{"compound": "TaCo2Ag", "space_group": "P4/mmm", "system": "V substituting for Ta, 25% V", "method": "SCAN", "electronic DOS in a window of about ±0.4 eV centered on the Fermi energy [states/eV per atom]": 0.569}
{"compound": "tantalum digermanide", "space_group": "P3212, #153", "system": "Ta_Ge[0], 27-atom cell", "method": "PBE", "electronic DOS in a window of about ±0.4 eV centered on the Fermi energy [states/eV per atom]": 0.351}
{"compound": "NbSSe", "space_group": "P-3m1, #164", "system": "W_Nb, 1 in 8", "method": "GFN1-xTB (tight binding)", "remark": "doubtful: it relaxed to a cell whose proportions differ from the given one's by over 8%", "electronic DOS in a window of about ±0.4 eV centered on the Fermi energy [states/eV per atom]": 0.859}
{"compound": "SnVSe4", "space_group": "P2/m, #10", "method": "LDA", "electronic DOS in a window of about ±0.4 eV centered on the Fermi energy [states/eV per atom]": 0.632, "spin polarisation near the Fermi level [%]": 13.51, "largest local spin magnetic moment μ_spin [Bohr magnetons]": 0.350}
{"compound": "MnP-type PtGe", "space_group": "Pnma", "method": "LDA", "electronic DOS in a window of about ±0.4 eV centered on the Fermi energy [states/eV per atom]": 0.265}
{"compound": "1T-PtSe2", "space_group": "P-3m1", "system": "P substituting for Se, 16.7% P", "method": "rev-vdW-DF2", "remark": "doubtful: the average over energy may be far from the value at the Fermi level itself, and can even change the other way", "electronic DOS in a window of about ±0.4 eV centered on the Fermi energy [states/eV per atom]": 0.257}
{"compound": "Ta4CN2", "space_group": "I4/mmm, #139", "method": "PBE", "electronic DOS in a window of about ±0.4 eV centered on the Fermi energy [states/eV per atom]": 0.425}
{"compound": "VTi3O8", "space_group": "Cmmm, #65", "method": "PBEsol", "remark": "doubtful", "electronic DOS in a window of about ±0.4 eV centered on the Fermi energy [states/eV per atom]": 0.289}